DFT results

We ran r2SCAN+SOC on C-site Cl (Cl(C)) in Nb₂CN in P6₃/mmc, hexagonal (1 out of 8) and found that its ΔE_sub is 1.0 eV.

When Y-site Sc (Sc(Y)) in SrY₂Sn₉ in P4/mmm, tetragonal (1 out of 4) is calculated with PET-OMat-S (machine-learned potential), the ΔE_sub is 0.7 eV.

We ran r2SCAN meta-GGA on S-site Br (Br(S)) (next to 2 Ba, 3 K and 1 Th) in K₂BaThS₄ in P2/m, monoclinic (1 out of 16) and found that its ΔE_sub is 0.8 eV.

We ran vdW-DF-cx on Cr-site Ge (Ge(Cr)) in A15 Cr₃Si (1 out of 24) (remark: doubtful: it includes the strain energy of another functional's geometry) and found that its ΔE_sub is 2.1 eV.

We ran HSE06 hybrid DFT on Ag-site Mn (Mn(Ag)) in BaAgTeF in P4/nmm, tetragonal (1 out of 8) (remark: doubtful: it includes the strain energy of another functional's geometry) and found that its ΔE_sub is 1.0 eV.

When Ir-site Ag (Ag(Ir)) in Zr₃IrRhAuZn₃ in P3, trigonal (1 out of 6) is calculated with r2SCAN meta-GGA, the ΔE_sub is 1.8 eV.

When Ga-site Sn (Sn(Ga)) in NbCr₄Ga in F4̄3m, cubic (1 out of 4) is calculated with r2SCAN meta-GGA, the ΔE_sub is 0.3 eV.

We ran PET-OMat-S (machine-learned potential) on B-site C (C(B)) (6-fold site) in oP10-FeB₄ (1 out of 32) and found that its ΔE_sub is 1.9 eV.